DFT results

At the vdW-DF level, Mn₂CrCGe (space group I4/mcm) shows a calculated bandgap energy of 0.0 eV.
According to HSE06 hybrid DFT, a GdLa₂O₃(101̄0) slab (space group P3̄m1) (12.2 Å film) has a calculated bandgap energy of 0.0 eV.
According to r2SCAN+rVV10, a RuAl₁₂(001) slab (space group Im3̄) (7.5 Å film) has a calculated bandgap energy of 0.0 eV.
At the HISS level, a Fe₂Ge(001) slab (space group I4/mmm) (11.6 Å film) shows a calculated bandgap energy of 0.0 eV.
According to DFT-LDA, the (110) surface of Ti2FeIr (space group Fm-3m) (8.5 Å film) has a calculated bandgap energy of 0.0 eV.
At the r2SCAN meta-GGA level, a slab cut parallel to the (101) plane of Ti₃Mo₂Zn (about 9 Å thick ({310} on the underlying cubic axes), with V for the outermost Ti) shows a calculated bandgap energy of 0.0 eV.
According to HSE12s, the (001) face of CuTa₂O₆ (copper(II) tantalate) (space group P1̄) (17.8 Å film) (remark: not the ground state) has a calculated bandgap energy of 5.0 eV. Experiment gives bulk CuTa2O6 (phase not stated) a band gap of 2.4 eV (approximate).
According to HSE06 hybrid DFT, ScNi₂Sb (space group P6₃/mmc) has a calculated bandgap energy of 0.0 eV.